DFT results

Formula & System & Method & Remark & Result \\
\hline
InAs (F-43m) with Zn on 3.12% of the In sites (5.6×10²⁰ cm⁻³) & periodic array of neutral dopants, at the undoped r2SCAN+rVV10 lattice, no spin-orbit coupling & HSE06 on r²SCAN geometries & not checked against measurements & shift of the valence band edge on doping (aligned at the host's cores) 0.066 eV; spectral weight kept by the valence band edge 99 %; share of the valence band edge on Zn 1.0 %; shift of the conduction band edge on doping (aligned at the host's cores) 0.055 eV; spectral weight kept by the conduction band edge 100 %; share of the conduction band edge on Zn 1.3 % \\
Ga-site-doped GaAs (F-43m) with 6.9×10²⁰ Si atoms per cm³ (3.12% of that sublattice) & periodic charge-neutral doping, pristine r2SCAN lattice constants, SOC not included & TASK on r²SCAN geometries & not checked against measurements & shift of the valence band edge on doping (aligned at the host's cores) -0.057 eV; spectral weight kept by the valence band edge 99 %; share of the valence band edge on Si 0.3 %; shift of the conduction band edge on doping (aligned at the host's cores) -0.123 eV; spectral weight kept by the conduction band edge 88 %; share of the conduction band edge on Si 4.3 % \\
heavily molybdenum-doped ZnO (P63mc, 2.78% of the zinc replaced, 1.2×10²¹ dopant atoms/cm³) & periodic dopant array, charge state q = 0, cell fixed to the undoped r2SCAN lattice, local symmetry 3m, no SOC & TASK on r²SCAN geometries & not checked against measurements; dopant states pin the Fermi level, so the carrier count is an estimate & shift of the valence band edge on doping (aligned at the host's cores) -0.011 eV; spectral weight kept by the valence band edge 81 %; share of the valence band edge on Mo 0.2 %; spin splitting of the valence band edge (minority minus majority) 0.005 eV; shift of the conduction band edge on doping (aligned at the host's cores) -0.101 eV; spectral weight kept by the conduction band edge 97 % \\
Si3Ge (P-4m2) with Sb on 6.25% of the Ge sites (7.5×10²⁰ cm⁻³) & ordered alloy, periodic array of neutral dopants, at the undoped r2SCAN lattice, no spin-orbit coupling & TASK on r²SCAN geometries & not checked against measurements & shift of the valence band edge on doping (aligned at the host's cores) -0.047 eV; spectral weight kept by the valence band edge 100 %; share of the valence band edge on Sb 2.7 %; shift of the conduction band edge on doping (aligned at the host's cores) -0.148 eV; spectral weight kept by the conduction band edge 96 %; share of the conduction band edge on Sb 5.8 % \\
Si-doped β-Ga$_{2}$O$_{3}$ (C2/m, 2.5% of Ga sites substituted, 9.5×10²⁰ cm⁻³) & neutral dopants periodically arranged on sites with 4-fold oxygen coordination, undoped lattice constants from r2SCAN, SOC omitted & TASK on r²SCAN geometries & not checked against measurements & shift of the valence band edge on doping (aligned at the host's cores) -0.025 eV; spectral weight kept by the valence band edge 95 %; share of the valence band edge on Si 0.0 %; shift of the conduction band edge on doping (aligned at the host's cores) -0.054 eV; spectral weight kept by the conduction band edge 99 %; share of the conduction band edge on Si 0.5 % \\
Sb-doped SnO$_{2}$ (P42/mnm, 6.25% of Sn sites substituted, 1.7×10²¹ cm⁻³) & periodic charge-neutral doping, pristine r2SCAN lattice constants, SOC not included & LAK on r²SCAN geometries & not checked against measurements & shift of the valence band edge on doping (aligned at the host's cores) -0.064 eV; spectral weight kept by the valence band edge 98 %; share of the valence band edge on Sb 0.0 %; shift of the conduction band edge on doping (aligned at the host's cores) -0.266 eV; spectral weight kept by the conduction band edge 97 %; share of the conduction band edge on Sb 7.8 % \\
InGaZnO4 (R3m) with Al on 25% of the Ga sites (3.1×10²¹ cm⁻³) & crystal with Ga and Zn in separate layers, periodic array of neutral dopants, at the undoped r2SCAN lattice, no spin-orbit coupling & HSE06 on r²SCAN geometries & not checked against measurements & shift of the valence band edge on doping (aligned at the host's cores) -0.007 eV; spectral weight kept by the valence band edge 99 %; share of the valence band edge on Al 0.1 %; shift of the conduction band edge on doping (aligned at the host's cores) 0.118 eV; spectral weight kept by the conduction band edge 99 %; share of the conduction band edge on Al 2.4 % \\
crystalline InP (F-43m) containing 6.25 Bi_P impurities per hundred P sites (1.2×10²¹ cm⁻³) & regular array of uncharged dopant atoms, r2SCAN+rVV10-optimized cell of the undoped host, spin-orbit effects omitted & LAK on r²SCAN geometries & not checked against measurements & shift of the valence band edge on doping (aligned at the host's cores) 0.237 eV; spectral weight kept by the valence band edge 81 %; share of the valence band edge on Bi 16 %; shift of the conduction band edge on doping (aligned at the host's cores) 0.012 eV; spectral weight kept by the conduction band edge 92 %; share of the conduction band edge on Bi 1.7 % \\